Simulation summary

formula; space group; functional; result
NaAlSe2; I4/mcm; a fit to the RPA's screening (on r²SCAN's bands); range-separation parameter of the model dielectric function 1.18 Å⁻¹
BiPt₂Te; R3̄m; r²SCAN+rVV10; computed band gap E_g 0.00 eV